DFT results

freestanding ZrO2 membrane with (100) faces and 6 cation layers, derived from the antipolar orthorhombic Pbca polymorph, indices based on a 10.1 × 5.3 × 5.1 Å unit cell, bare surfaces / r2SCAN+rVV10 (remark: not checked against measurements) / effective coordination number in cation layer 1 from the surface, averaged over both faces 5.4 / effective coordination number in cation layer 2 from the surface, averaged over both faces 6.8 / effective coordination number in cation layer 3 from the surface, averaged over both faces 6.9
a free-standing (100) film of 8 cation layers cut from polar orthorhombic (Pmn21) HfO2, indexed on a 3.4 × 5.1 × 3.8 Å cell, bare / r2SCAN+rVV10 (remark: not checked against measurements) / effective coordination number in cation layer 1 from the surface, averaged over both faces 4.9 / effective coordination number in cation layer 2 from the surface, averaged over both faces 6.4 / effective coordination number in cation layer 3 from the surface, averaged over both faces 6.6 / effective coordination number in cation layer 4 from the surface, averaged over both faces 6.7
freestanding Hf0.5Zr0.5O2 membrane with (110) faces and 7 cation layers, derived from the monoclinic P21/c polymorph, Hf planes alternating with Zr planes, no capping or adsorbates / r2SCAN+rVV10 (remark: not checked against measurements) / effective coordination number CN_eff for cation plane 1, starting from the termination with the higher vacuum level 4.4 / effective coordination number CN_eff for cation plane 2, starting from the termination with the higher vacuum level 6.6 / effective coordination number CN_eff for cation plane 3, starting from the termination with the higher vacuum level 6.7 / effective coordination number CN_eff for cation plane 4, starting from the termination with the higher vacuum level 6.7 / effective coordination number CN_eff for cation plane 5, starting from the termination with the higher vacuum level 6.7 / effective coordination number CN_eff for cation plane 6, starting from the termination with the higher vacuum level 6.5
brookite TiO2(210) (Pbca, free-standing slab, 5 cation layers), indices based on a 9.2 × 5.4 × 5.1 Å unit cell, bare surfaces / r2SCAN+rVV10 (remark: not checked against measurements) / effective coordination number in cation layer 1 from the surface, averaged over both faces 5.1 / effective coordination number in cation layer 2 from the surface, averaged over both faces 5.8 / effective coordination number in cation layer 3 from the surface, averaged over both faces 5.9